Simulation summary

MgScIn5HfO12 in C2, #5 | DFT-LDA (remark: doubtful: it includes the strain energy of another functional's geometry) | mixing energy relative to MgSc6HfO12 and MgIn6HfO12 in the C2 structure: -3.043 meV/atom
MgSc4In2HfO12 in C2, #5 | HSE06 hybrid DFT (remark: doubtful: it includes the strain energy of another functional's geometry) | mixing energy relative to MgSc6HfO12 and MgIn6HfO12 in the C2 structure: -9.579 meV/atom